Computed values

Within rev-vdW-DF2, GeSe (space group Pmma, orthorhombic) is found to have a density of states within about 0.2 eV of the Fermi level of 0.150 states/eV per atom and a mean Fermi velocity of 4.887 10⁵ m/s.
Ga₂B₂As₃Sb (space group P3m1, trigonal) ((101̄0) biaxial strain, ε_∥ = +2%, ε_⊥ = 0) was studied in PBEsol, where its density of states within about 0.2 eV of the Fermi level equals 0.229 states/eV per atom, its energy relative to the unstrained cell equals 8.996 meV/atom and its mean in-plane stress, positive in tension equals 3.648 GPa.